Computed values

We ran DFT-PBEsol on Zn2Y6Ga3Si (space group I4mm, no. 107) (keeping the Mg2Y6Ga3Si lattice) and found that its mean density of states in a window of roughly ±0.4 eV centred on EF is 0.592 states/eV per atom. We ran revTPSS on Hf3ZnN (space group Pm-3m, no. 221) and found that its mean density of states in a window of roughly ±0.2 eV centred on EF is 0.483 states/eV per atom. We ran r2SCAN+D3(BJ)-ATM on NaBiZr2O6 (space group R3, no. 146) and found that its directionally averaged hole effective mass (harmonic mean) is 3.435 m₀. We ran hybrid DFT (HSE06) on HfPdGe2 (space group P4/mmm) and found that its calculated band gap is 0.00 eV.